First-principles data

| formula | space group | case | method | result |
|---|---|---|---|---|
| tetragonal Sn$_{4}$CdTe$_{5}$ | I4/m | - | GGA-PBEsol | elastic constant C33 123.0 GPa; elastic constant C44 14.15 GPa; Poisson's ratio (Hill average) 0.284; longitudinal speed of sound in a polycrystal 3.466 km/s; transverse speed of sound in a polycrystal 1.903 km/s; elastic Debye temperature 202.8 K |
| monoclinic BiAlSe | P2$_{1}$/m | nanosheet, 1-layer | r²SCAN+D3(BJ) | ionization energy 4.49 eV |
| monoclinic Zn$_{3}$CdS$_{3}$Se | Cm | (010) surface plane, 3.9 Å thick film | r²SCAN | electron affinity 3.21 eV |
| rhombohedral AlLaS$_{3}$ | R$\bar{3}$c | - | GGA-PBEsol | energy of formation -1.61 eV/atom |